At the r²SCAN level, Ir3Ge2 (Cmcm) shows a bare plasma frequency ω_pl of 3.64 eV, a √⟨v_F²⟩ of 5.04 ×10⁵ m/s, an interconnect figure of merit ρλ of 21.0 ×10⁻¹⁶ Ω m², a smallest principal plasma frequency of 2.06 eV, a ħω_p (max) of 5.47 eV and a product of resistivity and electron mean free path along the most favourable axis of 10.1 ×10⁻¹⁶ Ω m². At the r²SCAN level, Ni2Pt3Cu4 (C2/m) shows a bare plasma frequency ω_pl of 5.23 eV, a √⟨v_F²⟩ of 4.74 ×10⁵ m/s, an interconnect figure of merit ρλ of 9.65 ×10⁻¹⁶ Ω m², a smallest principal plasma frequency of 4.55 eV, a ħω_p (max) of 6.29 eV and a product of resistivity and electron mean free path along the most favourable axis of 6.10 ×10⁻¹⁶ Ω m². According to r²SCAN, AgPd3Mg2 (P-3m1) has a bare plasma frequency ω_pl of 5.34 eV, a √⟨v_F²⟩ of 6.98 ×10⁵ m/s, an interconnect figure of merit ρλ of 13.9 ×10⁻¹⁶ Ω m², a smallest principal plasma frequency of 4.72 eV, a ħω_p (max) of 5.62 eV and a product of resistivity and electron mean free path along the most favourable axis of 13.0 ×10⁻¹⁶ Ω m². At the r²SCAN level, Pt9V2Nb (P4/mmm) shows a bare plasma frequency ω_pl of 2.93 eV, a √⟨v_F²⟩ of 3.11 ×10⁵ m/s, an interconnect figure of merit ρλ of 21.1 ×10⁻¹⁶ Ω m², a smallest principal plasma frequency of 2.34 eV, a ħω_p (max) of 3.18 eV and a product of resistivity and electron mean free path along the most favourable axis of 18.8 ×10⁻¹⁶ Ω m². At the r²SCAN level, Ca6CuAg3 (P21/m) shows a bare plasma frequency ω_pl of 2.72 eV, a √⟨v_F²⟩ of 3.54 ×10⁵ m/s, an interconnect figure of merit ρλ of 25.7 ×10⁻¹⁶ Ω m², a smallest principal plasma frequency of 2.54 eV, a ħω_p (max) of 3.00 eV and a product of resistivity and electron mean free path along the most favourable axis of 21.0 ×10⁻¹⁶ Ω m². At the r²SCAN level, SnCu2LaSb (P4/nmm) shows a bare plasma frequency ω_pl of 2.75 eV, a √⟨v_F²⟩ of 7.46 ×10⁵ m/s, an interconnect figure of merit ρλ of 54.3 ×10⁻¹⁶ Ω m², a smallest principal plasma frequency of 1.20 eV, a ħω_p (max) of 3.26 eV and a product of resistivity and electron mean free path along the most favourable axis of 40.8 ×10⁻¹⁶ Ω m². According to r²SCAN, RhTi2Ge2 (C2/m) has a bare plasma frequency ω_pl of 2.85 eV, a √⟨v_F²⟩ of 2.66 ×10⁵ m/s, an interconnect figure of merit ρλ of 17.6 ×10⁻¹⁶ Ω m², a smallest principal plasma frequency of 2.69 eV, a ħω_p (max) of 3.12 eV and a product of resistivity and electron mean free path along the most favourable axis of 15.0 ×10⁻¹⁶ Ω m². At the r²SCAN level, InZr3N (Pmmm) shows a bare plasma frequency ω_pl of 3.34 eV, a √⟨v_F²⟩ of 3.47 ×10⁵ m/s, an interconnect figure of merit ρλ of 16.6 ×10⁻¹⁶ Ω m², a smallest principal plasma frequency of 2.60 eV, a ħω_p (max) of 4.38 eV and a product of resistivity and electron mean free path along the most favourable axis of 10.9 ×10⁻¹⁶ Ω m².